Ag1 Al4 Cu1 Ni1 Pt1 (space group #25) by SOGGA → electronic DOS in a window of about ±0.2 eV centered on the Fermi energy 0.269 states/eV per atom
Fe1 Mo1 O6 Pb2 (space group #225), constrained to the Ba2FeMoO6 lattice by PBEsol → electronic DOS in a window of about ±0.2 eV centered on the Fermi energy 0.210 states/eV per atom, spin polarization around the Fermi energy -99.26 %, maximum local spin moment 3.715 μ_B
WOI3 (space group C2/m) by rev-vdW-DF2 → electronic DOS in a window of about ±0.2 eV centered on the Fermi energy 0.809 states/eV per atom
N5 Ta4 (space group #87), biaxially strained by -1% in the (100) plane by r²SCAN → electronic DOS in a window of about ±0.2 eV centered on the Fermi energy 0.165 states/eV per atom, strain energy 5.436 meV atom⁻¹, average in-plane stress (tensile positive) -7.595 GPa
Ir1 Mn2 (space group #12), under 6 GPa by LDA → electronic DOS in a window of about ±0.2 eV centered on the Fermi energy 0.972 states/eV per atom
cubic Laves phase ScCo2 by LDA → electronic DOS in a window of about ±0.2 eV centered on the Fermi energy 1.255 states/eV per atom, maximum local spin moment 0.000 μ_B
O6 Os1 Sr2 Ti1 (space group #225) by HSE06 → electronic DOS in a window of about ±0.2 eV centered on the Fermi energy 0.445 states/eV per atom, elastic stiffness coefficient c11 176.1 GPa, elastic stiffness coefficient c12 218.3 GPa, elastic stiffness coefficient c44 44.76 GPa
Mo1 Os1 Ta2 (space group #225), +4.5% biaxial strain in (111), no Poisson relaxation by HSE06 → electronic DOS in a window of about ±0.2 eV centered on the Fermi energy 0.130 states/eV per atom